First-principles data

MS2 gives CsKAl2Te4 [C2, No. 5] (remark: doubtful: it includes the strain energy of another functional's geometry) an alloy formation enthalpy from the C2/c parent compounds CsAlTe2 and KAlTe2 of 16.41 meV/atom.